DFT results

HSE06 on r²SCAN geometries predicts that a Zn atom (with a share of the trapped electrons; neighbours O at 1.94, 2.06 and 2.15 Å; nearest metal Ga at 2.44 Å; 1.74 Å from the defect) at an O vacancy (charge 0; the missing O was bonded to 1 In, 1 Ga and 2 Zn; nearest metals Zn at 1.7 Å, Ga at 1.8 Å, Zn at 2.3 Å, In at 2.4 Å and Zn at 2.9 Å) in amorphous InGaZnO4 (cooled at 3 K/ps) (remark: such values missed their lab check; a learned potential made the glass) has a ⁶⁷Zn quadrupolar coupling constant C_Q of 24.1 MHz and an asymmetry ηQ of the quadrupole coupling tensor of 0.71.